| Crystal | System | Method | Remark | Unrelaxed trap level (+1 → 0, initial-state geometry) above the valence band top of amorphous InGaZnO4 [eV] | Reorganization energy in the final charge state, q = +1 → 0 [eV] | Mass-weighted displacement ΔQ between charge states +1 and 0 [amu^½ Å] |
|---|---|---|---|---|---|---|
| Zn in place of Si near the interface of amorphous SiO2 atop amorphous InGaZnO4 in model 2 | at a depth of 1.6 Å in amorphous SiO2 from interface 2, 4-fold coordinated by O | HSE | one site in one model; a metastable level; includes a wider rearrangement of the stack; involves a charge at which the stack's own anions bond to each other; not converged with the cell's size; this method missed its lab check; includes rebonding | 3.35 | 1.92 | 10.0 |